Simulation summary

M'-type thulium tantalate was studied in HSE06 (remark: 4f moments left out), where its magnetic moment equals 0.00 μ_B/atom.

Li2ThPb [Fm-3m, no. 225] was studied in r2SCAN, where its mean atomic volume equals 21.4 Å³/atom.

Fe2SiO4F [P-1, no. 2] was studied in r2SCAN+U, where its formation enthalpy equals -2.31 eV atom⁻¹.

CaPt2AuSi [P4/nmm, no. 129] was studied in r2SCAN, where its elastic shear modulus equals 59 GPa and its Young's modulus equals 155 GPa.

HfClF3 [Pnma, no. 62] was studied in r2SCAN, where its ρ equals 6.76 g/cm3 and its cohesive energy equals 5.54 eV atom⁻¹.

O3-LiVO2 was studied in r2SCAN+U+rVV10, where its mean atomic volume equals 8.8 Å³/atom.

K2PtF6 (potassium hexafluoroplatinate(IV)) [P-3m1, no. 164] was studied in HSE06, where its calculated E_g equals 4.98 eV.

Within r2SCAN+D4, SOCl2 (thionyl chloride) [P21/c, no. 14] is found to have a magnetic moment of 0.00 μ_B/atom.